Simulation summary

At the r2SCAN level, Re diffusion along the coincidence interface between Ru (0001) and the Ti-terminated (111) face of TiN (matched at 16:13 surface cells, rotated by 13.9°, TiN strained by 0.3% and 0.3%) (remark: this method missed its lab check; an idealized interface) shows a migration energy of the Re–vacancy pair on Ru sites along [21̄1̄0] of 2.82 eV and a migration energy of the Re–vacancy pair on Ru sites along [011̄0] of 2.82 eV.